Relaxed structures from a DFT study of these cases:
- a Si dangling bond (backed by three N) with P in place of the Si near the interface of Si3N4 on the polar faces of Al0.25Ga0.75N
- a Si dangling bond (backed by three N) near the interface of Si3N4 on the polar faces of Al0.25Ga0.75N

They can include metastable forms and reference structures, such as a clean host or a free molecule. Learned potentials proposed many of the starting structures, and made any amorphous part.

A periodic cell (Al20Ga55H20N146PSi49), relaxed in HSE06:
291
Lattice="11.4786 0 0 -0.4415 11.4701 0 -0.3003 -0.2072 23.7841" pbc="T T T"
H 7.294 10.305 0.017
N 10.198 1.198 0.473
N 0.032 6.628 0.532
N 9.168 4.402 0.679
N 6.081 4.999 0.717
N 6.999 1.959 0.796
N 3.832 2.713 0.834
N 0.748 3.52 0.835
N 2.12 8.895 0.839
N 10.56 9.677 0.824
N 4.304 11.07 0.769
N 8.3 7.365 0.911
N 5.242 8.032 0.901
N 1.635 0.412 0.952
N 3.093 5.799 0.953
N 7.471 10.41 1.004
Ga 8.744 2.49 1.24
Ga 10.135 7.853 1.329
Al 9.25 10.965 1.316
Ga 6.539 0.261 1.423
Ga 3.361 0.888 1.43
Al 0.404 1.675 1.353
Ga 5.695 3.173 1.37
Ga 10.946 4.868 1.391
Ga 7.826 5.566 1.425
Al 4.754 6.265 1.44
Ga 1.782 7.046 1.368
Al 0.836 10.185 1.419
Ga 2.575 4.089 1.457
Ga 6.983 8.623 1.538
Ga 3.899 9.321 1.485
N 8.791 2.51 3.249
N 9.226 10.932 3.233
N 0.356 1.751 3.27
N 5.662 3.316 3.339
N 10.96 4.842 3.304
N 7.817 5.541 3.35
N 10.098 7.836 3.289
N 0.859 10.071 3.326
N 6.525 0.197 3.37
N 3.492 0.949 3.378
N 2.572 4.049 3.402
N 4.825 6.32 3.361
N 1.73 7.107 3.365
N 6.945 8.607 3.446
N 3.896 9.313 3.412
Ga 1.685 0.442 3.913
Ga 10.096 1.237 3.938
Ga 6.996 2.008 3.92
Ga 9.198 4.282 3.943
Al 3.039 5.824 3.915
Ga 10.544 9.642 3.928
Ga 3.905 2.75 3.979
Ga 0.8 3.516 3.962
Al 6.085 5.047 3.966
Ga -0.036 6.603 3.988
Ga 8.326 7.334 3.97
Al 5.213 8.071 4.008
Al 2.137 8.848 3.992
Ga 7.452 10.428 3.967
Ga 4.342 11.136 4.03
N 2.998 5.838 5.843
N 1.693 0.456 5.887
N 10.096 1.222 5.891
N 6.986 1.953 5.895
N 3.894 2.745 5.923
N 0.773 3.539 5.916
N 9.249 4.296 5.894
N 6.105 5.037 5.852
N -0.033 6.554 5.938
N 8.333 7.353 5.907
N 5.19 8.122 5.887
N 2.163 8.847 5.894
N 10.534 9.646 5.879
N 7.422 10.449 5.918
N 4.367 11.123 5.981
Al 6.547 0.208 6.527
Ga 8.76 2.494 6.508
Ga 5.667 3.253 6.528
Ga 2.568 4.046 6.516
Al 10.98 4.797 6.519
Ga 7.871 5.552 6.494
Ga 4.772 6.314 6.511
Al 1.721 7.089 6.487
Ga 10.111 7.868 6.529
Ga 6.974 8.638 6.501
Al 3.893 9.359 6.519
Ga 0.831 10.141 6.543
Ga 9.21 10.911 6.541
Ga 3.452 0.959 6.559
Ga 0.384 1.733 6.553
N 6.537 0.212 8.432
N 10.99 4.786 8.416
N 7.826 5.548 8.43
N 1.726 7.09 8.378
N 6.945 8.621 8.445
N 3.922 9.324 8.41
N 3.423 0.996 8.522
N 0.416 1.696 8.524
N 8.757 2.498 8.451
N 5.631 3.279 8.487
N 2.611 4.003 8.478
N 4.826 6.31 8.471
N 10.104 7.906 8.471
N 0.845 10.186 8.517
N 9.21 10.91 8.493
Ga 9.198 4.306 9.026
Al 6.105 5.028 9.049
Ga -0.04 6.598 9.023
Ga 8.312 7.354 9.014
Al 5.222 8.084 9.026
Ga 10.087 1.232 9.106
Ga 6.98 1.995 9.089
Al 3.897 2.754 9.1
Ga 0.843 3.511 9.128
Ga 3.021 5.81 9.088
Ga 2.153 8.853 9.107
Ga 7.426 10.404 9.082
Ga 4.31 11.129 9.061
Al 1.717 0.449 9.163
Ga 10.559 9.689 9.188
N 6.127 4.997 10.944
N -0.019 6.638 10.947
N 8.341 7.377 10.922
N 5.21 8.081 10.915
N 3.901 2.762 11.001
N 9.195 4.31 10.95
N 2.964 5.839 11.037
N 7.429 10.408 11.047
N 4.266 11.043 11.003
N 1.686 0.448 11.086
N 10.068 1.292 11.05
N 7.037 1.978 11.06
N 0.82 3.494 11.125
N 2.176 8.804 11.075
N 10.556 9.751 11.208
Ga 10.968 4.862 11.525
Ga 6.464 0.165 11.592
Al 0.354 1.705 11.645
Al 8.786 2.576 11.577
Ga 5.668 3.226 11.627
Ga 7.86 5.616 11.581
Ga 4.782 6.268 11.558
Ga 10.096 7.896 11.602
Ga 6.982 8.591 11.563
Al 3.925 9.261 11.599
Ga 3.474 0.963 11.703
Al 1.668 7.07 11.675
Ga 2.604 4.055 11.783
Ga 9.13 11.024 11.752
Ga 0.941 10.115 11.865
H 0.243 1.507 13.225
H 3.704 1.117 13.285
N 6.097 0.028 13.427
N 8.944 2.945 13.383
N 10.797 5.198 13.453
N 8.077 5.765 13.495
N 5.008 6.101 13.456
N 1.387 7.159 13.548
N 9.986 7.81 13.494
N 6.974 8.273 13.45
N 4.053 8.687 13.553
N 5.57 3.139 13.734
N 2.948 4.279 13.662
N 9.022 0.005 13.809
N 1.57 9.836 13.817
H 6.541 3.394 13.945
H -0.018 4.533 13.877
Si 9.153 4.564 13.929
H 4.26 9.619 13.943
Si 8.39 7.408 14.007
Si 5.484 7.612 14.042
Si -0.219 6.84 14.115
Si 4.548 4.652 14.219
H 0.453 2.653 14.313
Si 2.378 8.35 14.315
H 9.319 10.984 14.36
Si 5.614 1.356 14.459
Si 6.957 11.197 14.49
Si 8.845 1.728 14.569
N 0.556 3.394 15.015
Si 2.175 3.91 15.131
Si 0.902 10.611 15.115
N 7.266 1.392 15.153
N 1.533 0.812 15.394
N 10.678 10.661 15.535
N 9.205 4.319 15.596
N 3.371 2.751 15.715
N 8.46 7.857 15.713
N 4.664 0.482 15.774
N 10.104 1.843 15.769
N 5.684 7.66 15.754
N 6.586 10.184 15.788
N -0.391 6.792 15.867
Si 10.617 3.465 16.03
N 4.698 4.843 15.951
N 2.806 8.053 16.007
Si -0.093 0.816 16.142
Si 3.031 1.191 16.156
H 9.04 5.11 16.203
N 1.944 5.259 16.26
Si 7.031 8.594 16.29
Si 9.802 7.587 16.749
Si 4.37 7.937 16.748
Si 4.533 3.354 16.849
N 1.284 10.027 16.753
Si 5.27 10.873 16.778
H 6.41 2.062 16.923
Si 0.487 5.757 17.009
Si 3.437 5.404 17.062
Si -0.366 10.206 17.154
Si 2.508 9.167 17.449
N 4.241 9.585 17.379
N 11.062 4.223 17.472
N 5.691 2.369 17.583
H 6.81 6.052 17.698
N 2.612 1.369 17.807
N 10.296 8.922 17.789
N -0.142 0.322 17.864
N 9.398 6.438 17.944
N 6.851 0.13 18.03
N 4.049 6.714 17.956
N 7.079 8.777 18.005
N 3.498 4.016 18.068
H 2.056 0.631 18.211
N 0.599 6.757 18.441
H 8.743 2.152 18.535
Si 7.928 6.001 18.654
Si 7.371 10.368 18.729
Si 2.674 2.749 18.813
Si 10.062 3.9 18.913
Si 5.923 1.291 19.009
N 9.652 2.218 18.982
N 8.356 4.442 19.216
Si 10.564 6.524 19.229
N 2.108 8.853 19.186
Si 10.367 0.694 19.28
N 8.978 10.681 19.356
Si 10.107 9.306 19.49
Si 6.496 8.136 19.569
Si 4.27 6.293 19.68
N 4.983 -0.033 19.811
N 1.283 3.042 19.82
Si 1.598 7.274 19.79
N 10.929 4.993 19.936
N 3.78 2.338 20.04
N 5.418 4.921 20.027
N 2.558 5.871 20.13
N 7.492 6.872 20.1
N 4.89 7.942 20.12
N 6.394 2.501 20.224
N 9.891 7.784 20.172
N 6.638 9.766 20.167
Si 7.101 4.076 20.311
N 2.142 0.331 20.363
N -0.024 9.899 20.437
Si 1.72 10.075 20.422
Si 1.12 4.668 20.47
Si 4.905 3.386 20.629
Si 4.785 9.757 20.65
Si 3.773 0.754 20.662
Si 1.132 1.613 20.907
N 10.993 0.943 21.003
H -0.382 10.71 20.954
Si 8.684 7.38 21.32
N 0.688 7.369 21.403
H 0.144 8.229 21.353
N 3.145 9.905 21.514
Si 7.263 10.101 21.765
N 8.375 0.283 22.017
N 7.314 4.326 22.055
N 0.766 4.834 22.183
N 9.53 6.03 22.213
N 8.197 8.751 22.175
H 7.571 0.83 22.343
N 4.074 0.951 22.339
N 4.573 3.655 22.305
N 5.534 10.162 22.251
Si 9.811 1.259 22.376
N 1.678 2.315 22.393
N 10.102 3.037 22.385
Si -0.181 6.24 22.49
Si 8.935 4.404 22.692
P 5.683 4.932 22.762
Si 4.056 10.835 22.804
Si 3.435 2.424 22.9
Si 0.366 3.354 22.895
H 1.886 8.675 23.603
H 10.21 9.453 23.586
H 7.945 7.324 23.687
H 4.976 7.864 23.664

A periodic cell (Al20Ga55H20N146PSi49, charge -1, net moment 1 μB), relaxed in HSE06:
291
Lattice="11.4786 0 0 -0.4415 11.4701 0 -0.3003 -0.2072 23.7841" pbc="T T T"
H 7.292 10.331 0.03
N 10.214 1.201 0.517
N 9.232 4.383 0.645
N 0.05 6.639 0.554
N 7.01 1.971 0.846
N 3.881 2.725 0.829
N 6.02 5.042 0.793
N 10.562 9.684 0.839
N 4.312 11.084 0.772
N 0.853 3.539 0.903
N 8.304 7.367 0.904
N 5.239 8.059 0.933
N 2.123 8.91 0.858
N 1.646 0.427 0.97
N 3.09 5.821 1.036
N 7.475 10.419 1.018
Ga 8.758 2.509 1.23
Ga 7.834 5.543 1.343
Ga 10.136 7.852 1.33
Al 9.251 10.974 1.332
Ga 6.541 0.272 1.435
Ga 3.38 0.911 1.424
Al 0.425 1.698 1.376
Ga 5.717 3.206 1.38
Ga 10.985 4.865 1.395
Ga 1.778 7.065 1.399
Al 0.839 10.199 1.427
Ga 2.639 4.092 1.508
Al 4.753 6.297 1.488
Ga 6.991 8.626 1.541
Ga 3.899 9.346 1.5
N 9.228 10.941 3.249
N 0.364 1.764 3.291
N 8.802 2.52 3.258
N 10.974 4.85 3.315
N 7.828 5.544 3.314
N 10.099 7.845 3.295
N 0.859 10.085 3.338
N 6.528 0.203 3.387
N 3.498 0.964 3.383
N 5.671 3.325 3.363
N 2.597 4.057 3.449
N 4.825 6.348 3.407
N 1.727 7.126 3.397
N 3.894 9.332 3.43
N 6.948 8.617 3.454
Ga 1.693 0.456 3.915
Ga 10.1 1.25 3.943
Ga 7.006 2.019 3.914
Ga 9.201 4.296 3.931
Al 3.043 5.842 3.928
Ga 10.544 9.65 3.931
Ga 3.923 2.757 4
Ga 0.812 3.53 3.971
Al 6.097 5.063 3.956
Ga -0.039 6.613 3.995
Ga 8.324 7.33 3.954
Al 5.215 8.093 4.022
Al 2.136 8.866 4.005
Ga 7.454 10.435 3.972
Ga 4.344 11.152 4.037
N 1.691 0.468 5.895
N 10.094 1.233 5.9
N 6.987 1.963 5.899
N 3.895 2.755 5.943
N 0.771 3.552 5.929
N 9.247 4.309 5.894
N 6.107 5.051 5.852
N 2.993 5.854 5.86
N -0.04 6.566 5.948
N 8.328 7.363 5.902
N 5.187 8.142 5.902
N 2.158 8.863 5.907
N 10.53 9.657 5.886
N 7.419 10.46 5.927
N 4.363 11.138 5.992
Al 6.544 0.221 6.528
Ga 8.757 2.507 6.504
Ga 5.671 3.266 6.526
Ga 2.566 4.06 6.519
Al 10.974 4.809 6.52
Ga 7.87 5.564 6.491
Ga 4.772 6.327 6.507
Al 1.714 7.104 6.491
Ga 10.102 7.879 6.528
Ga 6.973 8.649 6.5
Al 3.888 9.374 6.525
Ga 0.824 10.155 6.548
Ga 9.206 10.924 6.542
Ga 3.448 0.971 6.565
Ga 0.381 1.745 6.555
N 6.527 0.224 8.435
N 10.977 4.799 8.419
N 7.815 5.561 8.43
N 1.71 7.107 8.382
N 6.934 8.633 8.447
N 3.908 9.338 8.416
N 3.411 1.008 8.527
N 0.405 1.708 8.528
N 8.747 2.51 8.451
N 5.622 3.292 8.487
N 2.599 4.017 8.483
N 4.815 6.323 8.471
N 10.089 7.92 8.472
N 0.831 10.2 8.522
N 9.2 10.922 8.496
Ga 9.185 4.317 9.025
Al 6.093 5.041 9.045
Ga -0.055 6.613 9.021
Ga 8.299 7.366 9.014
Al 5.209 8.098 9.023
Ga 10.075 1.244 9.105
Ga 6.97 2.008 9.087
Al 3.887 2.767 9.096
Ga 0.83 3.525 9.126
Ga 3.007 5.826 9.083
Ga 2.138 8.868 9.111
Ga 7.415 10.415 9.082
Ga 4.299 11.142 9.06
Al 1.704 0.462 9.165
Ga 10.545 9.701 9.191
N 9.173 4.32 10.95
N 6.106 5.009 10.938
N -0.044 6.654 10.944
N 8.32 7.388 10.921
N 5.189 8.097 10.91
N 3.885 2.775 10.994
N 2.939 5.857 11.029
N 7.412 10.418 11.046
N 4.247 11.057 10.998
N 1.668 0.461 11.085
N 10.049 1.304 11.051
N 7.021 1.99 11.058
N 0.797 3.506 11.124
N 2.152 8.821 11.08
N 10.535 9.763 11.211
Ga 10.945 4.877 11.52
Ga 4.759 6.283 11.546
Ga 6.447 0.176 11.586
Al 0.335 1.715 11.639
Al 8.768 2.587 11.577
Ga 5.65 3.237 11.626
Ga 7.837 5.628 11.577
Ga 10.071 7.909 11.607
Ga 6.959 8.602 11.563
Al 3.903 9.276 11.597
Ga 3.457 0.976 11.696
Al 1.64 7.085 11.675
Ga 2.584 4.069 11.77
Ga 9.11 11.036 11.756
Ga 0.915 10.132 11.875
H 0.222 1.493 13.217
H 3.684 1.127 13.277
N 6.076 0.029 13.415
N 8.925 2.953 13.385
N 10.761 5.218 13.442
N 4.979 6.118 13.437
N 6.939 8.279 13.446
N 8.04 5.77 13.49
N 1.337 7.183 13.541
N 9.94 7.825 13.498
N 4.01 8.707 13.543
N 2.924 4.298 13.638
N 5.545 3.146 13.721
N 8.998 0.013 13.808
N 1.509 9.862 13.825
H 6.513 3.398 13.944
H -0.048 4.554 13.861
Si 9.124 4.579 13.925
H 4.219 9.635 13.943
Si 8.348 7.412 14.013
Si 5.441 7.628 14.036
Si -0.265 6.856 14.12
Si 4.521 4.669 14.199
H 0.435 2.647 14.265
Si 2.326 8.376 14.307
Si 5.574 1.351 14.449
H 9.294 10.995 14.367
Si 6.929 11.192 14.484
Si 8.811 1.733 14.568
N 0.53 3.4 14.957
N 7.234 1.389 15.143
Si 2.148 3.918 15.104
Si 0.843 10.621 15.14
N 1.484 0.82 15.427
N 9.194 4.338 15.59
N 10.616 10.684 15.557
N 4.617 0.46 15.737
N 3.332 2.745 15.669
N 5.625 7.66 15.744
N 8.407 7.831 15.722
N 10.062 1.862 15.787
N 6.551 10.161 15.762
N 4.665 4.854 15.922
N -0.451 6.785 15.872
Si 10.611 3.478 15.981
N 2.736 8.086 15.98
Si -0.135 0.831 16.169
Si 3.001 1.197 16.16
H 9.007 5.102 16.224
N 1.916 5.279 16.217
Si 6.981 8.573 16.301
Si 4.299 7.944 16.727
Si 5.229 10.85 16.749
Si 4.496 3.36 16.802
Si 9.729 7.552 16.787
N 1.209 10.032 16.775
H 6.381 2.062 16.875
Si 3.405 5.412 17.046
Si 0.479 5.784 16.992
Si -0.443 10.214 17.175
N 4.184 9.588 17.347
N -0.372 4.18 17.433
N 5.622 2.331 17.502
Si 2.456 9.177 17.451
N 2.617 1.374 17.82
H 6.743 5.97 17.768
N 10.222 8.921 17.796
N -0.226 0.354 17.89
N 3.944 6.752 17.926
N 6.79 0.084 17.999
N 3.457 4.012 18.006
N 9.317 6.399 17.982
N 7.038 8.75 18.01
H 2.079 0.633 18.238
H 8.957 2.083 18.293
N 0.532 6.796 18.412
Si 7.837 5.859 18.744
Si 7.32 10.339 18.734
Si 2.77 2.746 18.85
Si 10.132 3.939 18.848
Si 5.792 1.238 18.935
N 8.437 4.302 19.047
N 9.501 2.186 19.159
Si 10.519 6.511 19.223
N 2.077 8.875 19.188
Si 10.351 0.638 19.373
N 8.944 10.655 19.392
Si 10.084 9.288 19.509
Si 6.485 8.083 19.593
Si 4.178 6.305 19.667
N 4.935 -0.134 19.783
Si 1.523 7.314 19.784
N 4.034 2.322 19.932
N 1.399 3.057 19.878
N 10.97 4.976 19.922
N 5.214 5.053 19.991
N 6.49 2.353 20.059
N 2.458 5.915 20.09
N 7.491 6.826 20.147
N 4.852 7.958 20.096
Si 7.955 3.14 20.217
N 9.89 7.769 20.189
N 6.644 9.727 20.186
N 2.186 0.365 20.388
N -0.024 9.922 20.416
Si 1.737 10.098 20.442
Si 5.172 3.498 20.549
Si 1.173 4.698 20.488
Si 3.838 0.782 20.651
Si 4.769 9.713 20.653
Si 1.175 1.636 20.942
N 11.025 0.941 21.02
H -0.391 10.701 20.971
Si 8.69 7.333 21.341
N 0.673 7.411 21.426
H 0.108 8.255 21.394
N 3.13 9.873 21.559
N 7.982 3.557 21.788
Si 7.283 10.073 21.776
N 8.435 0.261 22.052
N 0.85 4.871 22.211
N 9.584 5.995 22.22
N 8.215 8.719 22.194
N 4.159 0.947 22.324
N 4.659 3.625 22.265
N 5.544 10.134 22.258
H 7.638 0.827 22.363
Si 9.88 1.27 22.438
N 1.799 2.314 22.416
N 10.425 2.977 22.487
Si -0.146 6.251 22.51
Si 9.185 4.265 22.63
P 5.351 5.086 22.834
Si 4.071 10.82 22.801
Si 3.537 2.425 22.883
Si 0.559 3.372 22.962
H 1.894 8.685 23.622
H 10.202 9.459 23.601
H 7.958 7.362 23.683
H 4.956 7.868 23.696

A periodic cell (Al20Ga55H20N146PSi49, charge -2), relaxed in HSE06:
291
Lattice="11.4786 0 0 -0.4415 11.4701 0 -0.3003 -0.2072 23.7841" pbc="T T T"
H 7.307 10.408 0.039
N 10.156 1.274 0.534
N 0.033 6.649 0.527
N 9.24 4.354 0.629
N 3.918 2.738 0.837
N 10.554 9.718 0.838
N 4.299 11.09 0.784
N 7.007 1.97 0.878
N 6.072 5.037 0.863
N 8.314 7.367 0.912
N 5.246 8.084 0.927
N 2.113 8.924 0.861
N 1.636 0.454 0.979
N 0.937 3.574 0.966
N 7.472 10.434 1.033
N 3.09 5.837 1.092
Al 0.397 1.73 1.342
Ga 8.758 2.491 1.258
Ga 7.856 5.531 1.332
Ga 10.131 7.878 1.321
Al 9.242 11.033 1.312
Ga 6.53 0.278 1.449
Ga 3.376 0.937 1.417
Ga 5.744 3.226 1.398
Ga 11 4.855 1.382
Al 4.788 6.294 1.402
Ga 1.77 7.075 1.389
Al 0.833 10.224 1.425
Ga 6.997 8.634 1.528
Ga 3.898 9.346 1.502
Ga 2.7 4.1 1.557
N 0.36 1.782 3.287
N 8.796 2.535 3.292
N 10.976 4.862 3.311
N 7.851 5.557 3.328
N 10.105 7.863 3.292
N 0.858 10.102 3.339
N 9.228 10.959 3.251
N 6.524 0.21 3.404
N 3.498 0.977 3.387
N 5.676 3.333 3.391
N 4.839 6.366 3.392
N 1.72 7.144 3.397
N 3.891 9.342 3.436
N 2.618 4.066 3.491
N 6.955 8.63 3.451
Ga 1.688 0.477 3.899
Ga 10.102 1.265 3.942
Ga 7.006 2.029 3.922
Ga 9.205 4.31 3.939
Al 6.105 5.083 3.937
Al 3.063 5.866 3.897
Ga 8.328 7.341 3.945
Ga 10.54 9.668 3.922
Ga 3.937 2.762 4.016
Ga 0.82 3.542 3.96
Ga -0.04 6.624 3.988
Al 5.22 8.098 4.007
Al 2.133 8.879 4
Ga 7.458 10.445 3.966
Ga 4.338 11.159 4.036
N 1.691 0.48 5.894
N 10.096 1.242 5.908
N 6.987 1.97 5.916
N 0.771 3.564 5.93
N 9.25 4.319 5.908
N 6.11 5.063 5.852
N 2.996 5.872 5.854
N -0.041 6.576 5.949
N 8.33 7.375 5.904
N 5.19 8.154 5.899
N 2.156 8.875 5.908
N 10.529 9.667 5.886
N 7.42 10.469 5.931
N 3.899 2.761 5.962
N 4.36 11.146 5.998
Al 6.543 0.228 6.526
Ga 0.382 1.757 6.55
Ga 8.759 2.516 6.503
Ga 5.675 3.28 6.523
Ga 2.569 4.076 6.504
Al 10.976 4.818 6.519
Ga 7.87 5.575 6.484
Ga 4.773 6.338 6.494
Al 1.714 7.113 6.481
Ga 10.102 7.889 6.522
Ga 6.974 8.658 6.493
Al 3.888 9.382 6.519
Ga 0.822 10.167 6.54
Ga 9.206 10.933 6.539
Ga 3.446 0.978 6.565
N 6.524 0.228 8.439
N 10.976 4.806 8.423
N 7.814 5.569 8.431
N 1.707 7.114 8.38
N 6.932 8.639 8.447
N 3.905 9.343 8.415
N 3.408 1.014 8.532
N 0.404 1.716 8.531
N 8.745 2.516 8.456
N 5.622 3.3 8.492
N 2.597 4.026 8.48
N 4.813 6.33 8.469
N 10.087 7.927 8.473
N 0.828 10.207 8.522
N 9.197 10.928 8.499
Ga 9.182 4.324 9.021
Al 6.091 5.049 9.04
Ga -0.058 6.62 9.019
Ga 8.297 7.372 9.011
Al 5.207 8.103 9.018
Ga 10.073 1.25 9.102
Ga 6.967 2.013 9.083
Al 3.884 2.775 9.088
Ga 0.83 3.532 9.12
Ga 3.005 5.833 9.075
Ga 2.135 8.874 9.104
Ga 7.412 10.42 9.079
Ga 4.296 11.147 9.056
Al 1.701 0.468 9.162
Ga 10.542 9.706 9.188
N 9.168 4.324 10.95
N 6.102 5.014 10.936
N -0.052 6.657 10.946
N 8.316 7.391 10.923
N 5.185 8.101 10.908
N 3.879 2.78 10.992
N 2.932 5.862 11.027
N 7.407 10.42 11.047
N 4.241 11.059 10.998
N 1.663 0.465 11.085
N 10.045 1.306 11.051
N 7.016 1.992 11.059
N 0.792 3.511 11.123
N 2.146 8.823 11.077
N 10.53 9.765 11.213
Ga 10.939 4.88 11.519
Ga 4.754 6.287 11.54
Ga 6.442 0.178 11.587
Al 0.331 1.72 11.636
Al 8.762 2.589 11.572
Ga 5.644 3.241 11.621
Ga 7.832 5.63 11.576
Ga 10.064 7.911 11.612
Ga 6.955 8.604 11.564
Al 3.897 9.278 11.593
Ga 3.453 0.981 11.691
Al 1.632 7.087 11.674
Ga 2.577 4.074 11.766
Ga 9.105 11.038 11.753
Ga 0.911 10.135 11.87
H 0.218 1.5 13.214
H 3.682 1.13 13.274
N 6.066 0.027 13.415
N 8.919 2.95 13.383
N 10.752 5.213 13.444
N 4.971 6.12 13.432
N 6.932 8.276 13.448
N 8.031 5.764 13.493
N 1.323 7.181 13.542
N 9.929 7.821 13.505
N 4.001 8.706 13.538
N 2.911 4.302 13.637
N 5.535 3.147 13.718
N 8.987 0.011 13.806
N 1.504 9.86 13.816
H 6.502 3.401 13.944
H -0.056 4.55 13.862
Si 9.116 4.573 13.927
H 4.207 9.634 13.941
Si 8.336 7.405 14.022
Si 5.431 7.629 14.034
Si -0.277 6.85 14.127
Si 4.509 4.672 14.194
H 0.428 2.646 14.269
Si 2.317 8.373 14.305
Si 5.561 1.35 14.449
H 9.284 10.991 14.365
Si 6.918 11.191 14.488
Si 8.802 1.729 14.563
N 0.522 3.397 14.961
N 7.226 1.391 15.14
Si 2.141 3.919 15.106
Si 0.832 10.609 15.132
N 1.475 0.808 15.422
N 10.602 10.669 15.538
N 9.184 4.326 15.593
N 4.607 0.461 15.737
N 3.321 2.742 15.663
N 5.611 7.665 15.739
N 8.388 7.809 15.735
N 10.055 1.853 15.782
N 6.544 10.165 15.771
N 4.653 4.856 15.914
N 11.006 6.765 15.878
Si 10.604 3.469 15.986
N 2.723 8.082 15.975
Si -0.145 0.813 16.159
Si 2.99 1.195 16.159
H 8.998 5.091 16.227
N 1.907 5.276 16.223
Si 6.966 8.572 16.306
Si 4.284 7.946 16.724
Si 4.492 3.361 16.791
Si 9.703 7.516 16.809
N 1.183 10.008 16.76
Si 5.218 10.856 16.764
H 6.379 2.056 16.884
Si 0.472 5.782 16.999
Si 3.4 5.411 17.051
Si -0.469 10.188 17.16
N 4.162 9.591 17.338
N -0.383 4.167 17.441
N 5.618 2.341 17.498
Si 2.438 9.179 17.452
N 2.604 1.369 17.817
H 6.775 5.825 17.764
N 10.196 8.899 17.798
N -0.234 0.332 17.866
N 3.939 6.755 17.919
N 6.745 0.091 18.02
N 3.454 4.005 17.997
N 9.307 6.348 18.009
N 7.01 8.748 18.011
H 8.977 2.068 18.145
H 2.06 0.634 18.241
N 0.521 6.803 18.409
Si 7.282 10.343 18.748
Si 7.824 5.801 18.793
Si 2.794 2.735 18.855
Si 10.159 3.947 18.879
Si 5.718 1.264 18.966
N 9.454 2.146 19.052
N 8.486 4.302 19.247
Si 10.522 6.502 19.247
N 2.041 8.9 19.188
Si 10.344 0.624 19.34
N 8.921 10.65 19.364
Si 10.043 9.28 19.515
Si 6.461 8.079 19.592
Si 4.181 6.307 19.675
N 4.902 -0.163 19.797
Si 1.516 7.33 19.779
N 4.106 2.272 19.88
N 1.46 3.082 19.9
N -0.447 4.97 19.932
N 5.212 5.041 19.946
N 6.514 2.36 20.058
N 2.469 5.944 20.074
N 7.455 6.814 20.136
N 4.828 7.955 20.088
Si 8.068 2.918 20.175
N 9.856 7.755 20.197
N 6.628 9.706 20.197
N 2.15 0.39 20.413
N -0.074 9.952 20.419
Si 1.234 4.716 20.509
Si 1.698 10.122 20.456
Si 5.193 3.508 20.568
Si 3.816 0.761 20.675
Si 4.739 9.695 20.667
N 10.961 1.058 20.95
Si 1.146 1.682 20.971
H -0.451 10.722 20.98
Si 8.65 7.274 21.345
N 0.642 7.417 21.4
H 0.069 8.254 21.371
N 3.087 9.875 21.567
N 8.486 2.86 21.796
Si 7.26 10.015 21.801
N 8.403 0.155 22.058
N 4.72 3.612 22.25
N 0.962 4.93 22.23
N 9.568 5.891 22.16
N 8.172 8.639 22.209
H 7.578 0.715 22.286
N 4.173 0.939 22.332
Si 9.692 1.517 22.302
N 5.506 10.078 22.268
N 1.871 2.334 22.424
Si -0.142 6.229 22.491
N 10.644 3.049 22.596
Si 9.284 4.158 22.639
P 5.575 5.114 22.811
Si 4.056 10.809 22.813
Si 3.609 2.454 22.882
Si 0.72 3.437 23.027
H 1.89 8.705 23.625
H 10.207 9.5 23.6
H 7.952 7.358 23.689
H 4.965 7.874 23.688
